amorphous InGaZnO4 (cooled at 3 K/ps), In atom (neighbours O at 2.03, 2.10, 2.13, 2.15 and 2.22 Å; nearest metal Ga at 3.09 Å; 2.47 Å from the defect) at an O vacancy (charge +1; the missing O was bonded to 1 In and 2 Ga; nearest metals Ga at 1.8 Å, Ga at 2.0 Å, In at 2.5 Å, In at 3.2 Å and Ga at 3.7 Å)
functional: DFT-r2SCAN
remark: a learned potential made the glass; this form is never the stable one in HSE06
net s spin on the atom (in its PAW sphere): -0.001 electrons
net p spin on the atom (in its PAW sphere): 0.001 electrons
net d spin on the atom (in its PAW sphere): 0.003 electrons